Formula, Symmetry, System, Theory, Calculated energy band gap [eV], measured
orthorhombic Hf₃TiIn intermetallic, "Imm2, orthorhombic", +1% [100] uniaxial strain, PBEsol, 0.00, -
orthorhombic SiSe₂, "Ibam, orthorhombic", -, QSGW, 4.01, SiSe2 (phase not stated): band gap 2.4 eV
orthorhombic calcium magnesium telluride CaMg₂Te₃, "Immm, orthorhombic", -, HSE06, 1.65, -
orthorhombic Li₃ClI₂, "Imm2, orthorhombic", -, r²SCAN+SOC, 4.63, -